DFT results

formula & space group & functional & result \\
\hline
Ga$_{3}$PtSr$_{2}$ & P-6m2 & r²SCAN & reflectance (450 nm) 49 %; reflectance (550 nm) 55 %; reflectance (633 nm) 47 %; reflectance (650 nm) 47 % \\
Cu$_{3}$La$_{2}$Si & Fmmm & r²SCAN & electrons per atom (filled shells, Si 3p) 3.3; band centre from the Fermi level (filled shells, Si 3p) -2.23 eV \\
Al$_{2}$MgSr & Cmcm & r²SCAN & resistivity times mean free path along worst axis 23.8 ×10⁻¹⁶ Ω m² \\
Ti$_{4}$SiC$_{2}$As & P-6m2 & r²SCAN & nearest neighbours (Ti–C) 2.14 Å; nearest neighbours (Ti–As) 2.60 Å; nearest neighbours (Ti–Si) 2.69 Å \\
monoclinic Cu$_{2}$O$_{4}$Se & - & r2SCAN+U & nearest neighbours (Se–O) 1.69 Å; nearest neighbours (Cu–O) 1.93 Å \\
NiFe2(PO4)3 & R-3c & HSE06 & calculated gap of one spin 3.50 eV \\
MnNiRh14 & P4/mmm & r²SCAN & net magnetic moment 0.04 μB per atom \\
CaAu2Br8 & I422 & r2SCAN+rVV10 & formation energy -0.72 eV per atom \\
Ni$_{8}$Ge$_{2}$Si & C2/m & r²SCAN & electrons per atom (filled shells, Si 3p) 3.1; band centre from the Fermi level (filled shells, Si 3p) -4.84 eV \\
C14H11FN2OS & P-1 & HSE06 & calculated band gap 3.31 eV \\
Cu$_{2}$Mg$_{2}$Ge & C2/c & r²SCAN & quadrupole coupling size (Cu) 18.0 MHz; highest NQR line (Cu) 9.21 MHz; field gradient Vzz (Ge) -4.26 ×10²¹ V/m²; field gradient's asymmetry (Ge) 0.14; quadrupole coupling size (Ge) 20.2 MHz; highest NQR line (Ge) 3.36 MHz \\
AgNaRbCl$_{3}$ & P2$_{1}$/m & HSE06 & calculated band gap 4.00 eV \\
Np$_{3}$YCs$_{4}$S$_{8}$ & R-3m & r2SCAN+rVV10 & formation energy -1.99 eV per atom \\
ZnAu$_{2}$Mg & I-4m2 & r²SCAN & states at Fermi level with spin-orbit coupling 0.19 per eV per atom \\
AuSbAs$_{2}$ & R3m & r²SCAN & width of hyperbolic range 0.00 eV; mean interband ε2 from 800 to 2500 nm 77 \\
Cu$_{8}$Rb$_{3}$Se$_{6}$ & C2/m & r²SCAN & states at the Fermi level 0.32 per eV per atom \\
CdLa$_{2}$O$_{2}$S$_{2}$ & P4$_{2}$/nmc & r2SCAN + SOC & valence spin splitting 0.00 meV; valence spin splitting coefficient α 0.00 eV Å; conduction spin splitting 0.00 meV; conduction spin splitting coefficient α 0.00 eV Å \\
In$_{3}$AuLa$_{4}$ & P4/mmm & r²SCAN & plasma frequency 3.46 eV; rms Fermi velocity 4.03 ×10⁵ m/s; resistivity times mean free path 20.4 ×10⁻¹⁶ Ω m²; lowest plasma frequency 3.35 eV; highest plasma frequency 3.67 eV; resistivity times mean free path along best axis 18.1 ×10⁻¹⁶ Ω m² \\
FeTlF$_{6}$ & P-31c & r2SCAN+U & field gradient Vzz (Tl) -3.84 ×10²¹ V/m²; field gradient's asymmetry (Tl) 0.01; field gradient Vzz (Fe) -1.13 ×10²¹ V/m²; field gradient's asymmetry (Fe) 0.01; field gradient Vzz (F) 12.6 ×10²¹ V/m²; field gradient's asymmetry (F) 0.29 \\
Zr3NbC2N2 & R-3m & r²SCAN & field gradient Vzz (Nb) -1.98 ×10²¹ V/m²; field gradient's asymmetry (Nb) 0.00; quadrupole coupling size (Nb) 15.3 MHz; highest NQR line (Nb) 2.55 MHz; field gradient Vzz (C) 0.12 ×10²¹ V/m²; field gradient's asymmetry (C) 0.00 \\
Ir$_{5}$NiHf$_{6}$ & Immm & r²SCAN & reflectance (450 nm) 39 %; reflectance (550 nm) 42 %; reflectance (633 nm) 47 %; reflectance (650 nm) 49 % \\
SnIn$_{2}$Mg$_{9}$ & P4/mmm & r²SCAN & resistivity times mean free path along worst axis 12.2 ×10⁻¹⁶ Ω m² \\
WNbO$_{5}$ & C2/c & r2SCAN+U & Curie Weiss temperature 0.35 K \\
Zr4AuIn3 & P4/mmm & r²SCAN & shear modulus 52.8 GPa; Young's modulus 136 GPa; Poisson ratio 0.29; density 8.83 g/cm³; hydrostatic bulk modulus 108 GPa; universal anisotropy index 0.76 \\
C$_{15}$H$_{14}$O$_{2}$ & P-1 & r2SCAN+rVV10 & distance to the next valence band 0.05 eV \\
PuScO$_{3}$ & Pnma & r2SCAN+U & energy above hull 0.0 meV/atom; density 8.65 g/cm³ \\
Cu$_{2}$Pt$_{3}$Fe$_{3}$ & Immm & r²SCAN & calculated band gap with spin-orbit coupling 0.00 eV \\
PuSrNa$_{2}$S$_{4}$ & P2/m & r²SCAN & electron mass (along b) 2.4 m_e; electron mass (along c) 2.5 m_e; electron mass (normal to the bc plane) 32 m_e \\
V8Cr2Ir & C2/m & r²SCAN & states at the Fermi level per eV per atom of its element (V 3d) 0.85; states at the Fermi level per eV per atom of its element (Cr 3d) 0.53; states at the Fermi level per eV per atom of its element (Ir 5d) 0.15 \\
Ag2LiSbCl6 & R3 & r²SCAN & volume 24.0 Å³ per atom \\
InF$_{3}$ & Im-3 & r²SCAN & nearest neighbours (In–F) 2.07 Å \\
Cu$_{2}$Pt$_{5}$Rh & Pbam & r²SCAN & absorption of a small sphere in water (400 to 700 nm) 12 μm²/μm³; absorption of a small sphere in water (700 to 1350 nm) 2.1 μm²/μm³ \\